First-principles data

formula  space group  experimental value  theory  remark  result
TiTa4Ir5  P4/mmm  -  r2SCAN meta-GGA  -  mean atomic volume 15.6 Å³/atom
HfTi2InB  P4/mmm  -  r2SCAN meta-GGA  -  total DOS at the Fermi energy calculated with SOC 0.28 per eV per atom
Ba2MnTiO6  R-3m  -  r2SCAN+U  -  maximum sphere-projected spin moment 2.65 μ_B
Sr2SeCl2  R-3m  -  r2SCAN+rVV10 shifted to the HSE06 gap  -  n∞ 1.86; high-frequency dielectric constant ε∞ 3.45; RI at 589 nm 1.91; long-wavelength birefringence 0.043; 589 nm birefringence 0.051; νd 24
Ta5Ni4As4  I4/m  -  r2SCAN meta-GGA  -  ⟨V_Bader⟩(Ta) 14.8 Å^3; ⟨V_Bader⟩(Ni) 11.5 Å^3; ⟨V_Bader⟩(As) 16.6 Å^3
RbAg3Te2  C2/m  -  r2SCAN+rVV10  -  conduction-band effective mass normal to the (001) plane 0.13 m0; electron effective mass along a 0.22 m0; electron m* (∥ b) 0.24 m0
barium monofluoride  R-3m  -  r2SCAN meta-GGA  -  ε2^inter(3 eV) 1.0; ε2^inter(5 eV) 0.61
silver metavanadate  R-3  AgVO3 (orthorhombic): density = 5200 kg/m³  r2SCAN meta-GGA  -  rigidity modulus 31.9 GPa; E 88.0 GPa; ν 0.38; calculated density 5.79 g cm⁻³; bulk modulus (K) 117 GPa; universal anisotropy factor AU 2.2
MgZrAg2  Fm-3m  -  r2SCAN meta-GGA  metallic, and in good metals electrons carry most of the heat  ratio of bulk modulus to shear modulus 2.70; vl 4.54 km s⁻¹; transverse elastic wave velocity vt 2.26 km s⁻¹; average acoustic velocity 2.54 km s⁻¹; characteristic Debye temperature Θ 283 K; minimum lattice thermal conductivity 0.71 W/m-K
YMnFeP2  I-4m2  -  r2SCAN meta-GGA  -  Fe–P nearest-neighbor distance 2.29 angstrom; Mn–P nearest-neighbor distance 2.29 angstrom; Y–P nearest-neighbor distance 3.00 angstrom
PtV4S8  P63/mmc  -  r2SCAN meta-GGA  -  V–S nearest-neighbor distance 2.31 angstrom; Pt–S nearest-neighbor distance 2.44 angstrom
Y2Pd3Ge2  C2/m  -  r2SCAN meta-GGA  -  elastic stiffness C44 57.6 GPa; elastic stiffness C55 35.1 GPa; elastic stiffness C66 56.7 GPa; elastic stiffness C15 -3.1 GPa; elastic stiffness C25 -10.8 GPa; elastic stiffness C35 15.6 GPa
Mg14FeBi  P-6m2  -  r2SCAN meta-GGA  -  Mg–Fe nearest-neighbor distance 3.04 angstrom; shortest Mg–Mg distance 3.06 angstrom; Mg–Bi nearest-neighbor distance 3.16 angstrom
FeIrSe4  P21/c  -  r2SCAN meta-GGA  -  bandgap calculated with spin–orbit coupling (SOC) 0.00 eV
V(C4O4)(OH)·3H2O  P-1  -  HSE06 hybrid DFT  -  computed band-gap energy 3.04 eV
HgCdPCl2  C2/m  -  r2SCAN+rVV10  -  electron band mass 0.41 m0